Calculated properties

HfVSn2S8 (space group P3m1) (-0.5% biaxial strain in the (0001) plane) was studied in rev-vdW-DF2, where its ε_⊥ (normal to the (0001) plane) equals 0.342 %. Within HSE06+D3, ordered Ga₀.₇₅Al₀.₂₅Se₀.₇₅S₀.₂₅ (space group P3m1, #156) (-1.5% biaxial strain in the (0001) plane) is found to have an ε_⊥ (normal to the (0001) plane) of 0.893 %. TiSn3SSe7 (space group P3m1) (+1.5% biaxial strain in the (0001) plane) was studied in HSE06+D3, where its ε_⊥ (normal to the (0001) plane) equals -1.058 %. Within r2SCAN meta-GGA, B₅PAs₃Sb (space group R3m, #160) (-1% biaxial strain in the (0001) plane) is found to have an ε_⊥ (normal to the (0001) plane) of 0.225 %. Within r2SCAN meta-GGA, TiAgGa (space group P63/mmc) (+1.5% biaxial strain in the (0001) plane) is found to have an ε_⊥ (normal to the (0001) plane) of -1.103 %. Within DFT (PBEsol), lanthanum fluoride selenide (space group P6₃/mmc, #194) (-1% biaxial strain in the (0001) plane) is found to have an ε_⊥ (normal to the (0001) plane) of 0.792 %. Within r2SCAN meta-GGA, Rh3Pb2S2 (space group R-3m) (-1.6% biaxial strain in the (0001) plane) is found to have an ε_⊥ (normal to the (0001) plane) of 1.529 %. TaV2MoO6 (space group R3) (-0.8% biaxial strain in the (0001) plane) was studied in r2SCAN meta-GGA (remark: doubtful), where its ε_⊥ (normal to the (0001) plane) equals 1.052 %. Within r2SCAN+D3(BJ), V2CAs2 (space group R-3m) (+0.75% biaxial strain in the (0001) plane) is found to have an ε_⊥ (normal to the (0001) plane) of -0.553 %. Within r2SCAN meta-GGA, YPd₄Cu₂Si (yttrium palladium copper silicide) (space group R3̄m, #166) (-1.5% biaxial strain in the (0001) plane) is found to have an ε_⊥ (normal to the (0001) plane) of 2.067 %. Within HSE06 hybrid DFT, BaMg₂P₂O₈ (space group P3̄, #147) (-2% biaxial strain in the (0001) plane) is found to have an ε_⊥ (normal to the (0001) plane) of 2.060 %. Mg₂Hg₄SSe₅ (space group P3m1, #156) (-2% biaxial strain in the (0001) plane) was studied in r2SCAN meta-GGA, where its ε_⊥ (normal to the (0001) plane) equals 1.804 %.